Calculated properties

Compound & Space group & Case & observed & Method & Formation energy per atom [eV per atom] \\
\hline
TiCo₃S₅ & P-3m1 & - & - & r2SCAN+rVV10 & -0.83 \\
Ba₂O₃ & I4₁/amd & - & - & r²SCAN & -2.35 \\
CuAgCaCl₄ & Pnma & - & - & r²SCAN & -1.48 \\
NiBa₅O₂ & I4/mmm & - & - & r²SCAN & -1.24 \\
SnZnMgSiAs₄ & I-4 & - & - & r2SCAN+rVV10 & -0.31 \\
Zn₂SnO₆C & P2/m & - & - & r2SCAN+rVV10 & -1.66 \\
Pt₄Ge₅ & Pmn2₁ & - & - & r²SCAN & -0.42 \\
In₃P₂ & R-3m & - & - & r2SCAN+rVV10 & -0.16 \\
Zn₅Ta₃Ba & P6mm & - & - & r²SCAN & -0.04 \\
IrCaO₃F & Pnn2 & - & - & r²SCAN & -2.07 \\
Ga₂FeO₄ & Imma & - & - & r2SCAN+U & -1.98 \\
GeV₂S₄ & P-3m1 & - & - & r²SCAN & -0.94 \\
Sr₂Zn₂S₄O₁₂ & P-1 & without spin polarization & - & r²SCAN & -1.96 \\
Al₂BaGe & Cmcm & - & - & r²SCAN & -0.34 \\
NbTiAgO₅ & P-1 & - & - & r2SCAN+rVV10 & -2.57 \\
TiCuSbS₄ & I-42d & - & - & r2SCAN+rVV10 & -0.82 \\
Al₃Co₂₀B₆ & Fm-3m & - & - & PBEsol & -0.33 \\
CrSnF7 & P21 & - & - & r2SCAN+U+rVV10 & -2.80 \\
GaLaTeO₆ & Pna2₁ & - & - & r²SCAN & -2.19 \\
WSi2O7 & C2 & - & - & r2SCAN+rVV10 & -2.75 \\
NbCo2 & I4/mmm & - & NbCo2 (Fd-3m): formation enthalpy = -13.7 kcal/mol, or -0.198 eV/atom (298 K) & r2SCAN+D3 & -0.04 \\
beryllium phosphide & P6₃/mmc & - & - & r²SCAN & -0.24 \\
MoNi₂S₅ & P3m1 & - & - & r2SCAN+rVV10 & -0.59 \\
Tm₂Sr₃Si₅ & P2₁/m & - & - & r²SCAN & -0.61 \\
Ti2MnFeRuCu & P4/mmm & - & - & r²SCAN & -0.28 \\
AuZn₂SbO₆ & P2₁/c & - & - & r2SCAN+rVV10 & -1.28 \\
BaMg2SbAs & Pnma & - & - & HSE06+D3 & -1.02 \\
Ti₃Sc₂Sb₂S₁₂ & C2/m & - & - & HSE06+D3 & -1.30 \\
Nb₈Si & R-3 & - & - & r²SCAN & -0.10 \\
Cu₅Zr₃ & I4/mmm & - & - & r²SCAN & -0.08 \\
Ge3As2Se3 & P2 & - & - & r2SCAN+rVV10 & -0.17 \\
Nb3NiSi2 & Pmc21 & - & - & r²SCAN & -0.59 \\